At the PBE0-D4//rev-vdW-DF2 level, solid vanadium 2,4-pentanedionate (V(C5H7O2)3) (molecular crystal, space group P21/c) (remark: the same calculation in rev-vdW-DF2 missed its lab check on differences between like compounds; melting and decomposition are ignored; this method overstates metal-organics' vapor pressures, on average over tenfold; the crystal's vibrations may need more k-points) shows a log₁₀(P_sat/Pa) at 25 °C of -2.1, a log₁₀(P_sat/Pa) at 100 °C of 2.1, a log₁₀(P_sat/Pa) at 150 °C of 4.1, a log₁₀(P_sat/Pa) at 200 °C of 5.7 and a T_sub at a vapor pressure of 1 Torr of 373 K.
According to r2SCAN-D4//rev-vdW-DF2, solid Mn(C6H5O)(CO)3 (C6H5O has SMILES [O-]C=C1C=CC=C1) (molecular crystal, space group P21/c, 4 formula units per primitive cell) (remark: the same calculation in rev-vdW-DF2 missed its lab check on differences between like compounds; melting and decomposition are ignored; this method overstates metal-organics' vapor pressures, on average over tenfold) has a log₁₀(P_sat/Pa) at 25 °C of 0.3, a log₁₀(P_sat/Pa) at 75 °C of 2.6, a log₁₀(P_sat/Pa) at 125 °C of 4.3 and a T_sub at a vapor pressure of 1 Torr of 336 K.